Calculated properties

r2SCAN+U+rVV10 gives H2I5Mn [No. 1] an electron density of states mass of 3.4 m_e, an effective density of conduction states at 300 K of 1.6e+20 per cm³, a distance to the next conduction band of its spin of 2.68 eV, a hole mass of 2.6 m_e, a hole density of states mass of 5.2 m_e and an effective density of valence states at 300 K of 3e+20 per cm³.